Computed values

Crystal; Symmetry; Functional; Result
Ag4Te2Se; C2/m; r²SCAN; "interband ε2 (3 eV) 8.3; interband ε2 (5 eV) 8.2"
RuSc6Ge2; P-62m; r²SCAN; "interband ε2 (3 eV) 14; interband ε2 (5 eV) 8.8"
ZnCdCs2Sb2; Ibam; r2SCAN+rVV10; "interband ε2 (3 eV) 13; interband ε2 (5 eV) 6.0"
CdPd2Zr; Fm-3m; r²SCAN; "interband ε2 (3 eV) 14; interband ε2 (5 eV) 11"
PdZr2Si2; C2/m; r²SCAN; "interband ε2 (0.5 eV) 62; interband ε2 (0.75 eV) 37; interband ε2 (1 eV) 27; interband ε2 (1.25 eV) 27; interband ε2 (1.5 eV) 25; interband ε2 (2 eV) 21"
rhombohedral Fe17Pr2; -; r²SCAN; "interband ε2 (0.5 eV) 89; interband ε2 (0.75 eV) 58; interband ε2 (1 eV) 36; interband ε2 (1.25 eV) 28; interband ε2 (1.5 eV) 24; interband ε2 (2 eV) 20"
RuCoCaAs2; I-4m2; r²SCAN; "interband ε2 (3 eV) 7.7; interband ε2 (5 eV) 9.6"
Zn2Ni3La2; C2/m; r²SCAN; "interband ε2 (0.5 eV) 56; interband ε2 (0.75 eV) 35; interband ε2 (1 eV) 38; interband ε2 (1.25 eV) 32; interband ε2 (1.5 eV) 20; interband ε2 (2 eV) 17"
TaBa2As3; Cmcm; r2SCAN+rVV10; "interband ε2 (3 eV) 12; interband ε2 (5 eV) 8.3"
GaMg3Ca; P2_1/m; r²SCAN; "interband ε2 (0.5 eV) 74; interband ε2 (0.75 eV) 48; interband ε2 (1 eV) 38; interband ε2 (1.25 eV) 27; interband ε2 (1.5 eV) 21; interband ε2 (2 eV) 26"
Sc5Sb; Cmmm; r²SCAN; "interband ε2 (3 eV) 10; interband ε2 (5 eV) 7.2"
BaHfCuAs3; Cmcm; r²SCAN; "interband ε2 (3 eV) 12; interband ε2 (5 eV) 8.5"
TiP2; P4/nmm; r²SCAN; "interband ε2 (0.5 eV) 26; interband ε2 (0.75 eV) 21; interband ε2 (1 eV) 18; interband ε2 (1.25 eV) 20; interband ε2 (1.5 eV) 27; interband ε2 (2 eV) 27"
Ru3Nd2Ge5; Ibam; r²SCAN; "interband ε2 (0.5 eV) 41; interband ε2 (0.75 eV) 34; interband ε2 (1 eV) 28; interband ε2 (1.25 eV) 24; interband ε2 (1.5 eV) 18; interband ε2 (2 eV) 17"
YbCuSb; P63/mmc; r²SCAN; "interband ε2 (0.5 eV) 19; interband ε2 (0.75 eV) 18; interband ε2 (1 eV) 13; interband ε2 (1.25 eV) 5.2; interband ε2 (1.5 eV) 4.1; interband ε2 (2 eV) 21"
Al2Cu2La; I4/mmm; r²SCAN; "interband ε2 (0.5 eV) 61; interband ε2 (0.75 eV) 43; interband ε2 (1 eV) 25; interband ε2 (1.25 eV) 17; interband ε2 (1.5 eV) 14; interband ε2 (2 eV) 8.3"